Computed values

r2SCAN+rVV10 predicts that Tl2PuBr6 (P-31m) has an effective electron mass in the c direction of 11 m_e.

DFT (r2SCAN) predicts that Na2Ca3Ta2O9 (R32) has a conduction-band effective mass parallel to the ab plane of 0.98 m_e and an effective electron mass in the c direction of 0.72 m_e.

r2SCAN+rVV10 gives CsSrTaS4 (P21/m) an effective electron mass in the b direction of 0.74 m_e, a m_e* at 12° from c of 2.0 m_e and an electron eff. mass (12° off the (100) normal) of 4.3 m_e.

r2SCAN+rVV10 gives PbSn2Br6 (R-3m) a conduction-band effective mass parallel to the ab plane of 0.34 m_e and an effective electron mass in the c direction of 9.2 m_e.

DFT (r2SCAN) predicts that BaAg2O4 (I41/a) has a conduction-band effective mass parallel to the ab plane of 14 m_e and an effective electron mass in the c direction of 6.0 m_e.

DFT (r2SCAN) predicts that Sr3Te4O11 (P-1) has an electron effective mass m_e* at 13° to [111] of 1.3 m_e, an electron effective mass along a direction 4° from [100] of 1.4 m_e and an electron effective mass m_e* at 2° to [01−1] of 10 m_e.

DFT (r2SCAN) gives Er2Ge2O7 (P41212) a conduction-band effective mass parallel to the ab plane of 0.49 m_e and an effective electron mass in the c direction of 0.37 m_e.

r2SCAN+U predicts that CoPdF6 (R-3) has a conduction-band effective mass parallel to the ab plane of 5.3 m_e and an effective electron mass in the c direction of 2.5 m_e.